CuFe4Ti5 (space group P4/mmm) by r2SCAN meta-GGA -> volume 13.3 Å³ per atom
SnRh3La2Ge4 (space group P-4m2) by r2SCAN meta-GGA -> mean interband ε2 from 800 to 2500 nm 30
Ni4PdCu4 (space group I4/mmm) by r2SCAN meta-GGA -> mean Bader charge (Ni) 0.01 e, mean Bader charge (Pd) -0.40 e, mean Bader charge (Cu) 0.09 e
Ir3MgB (space group P-62m) by r2SCAN meta-GGA -> states at the Fermi level per eV per atom of its element (Ir 5d) 0.78, states at the Fermi level per eV per atom of its element (B 2p) 0.12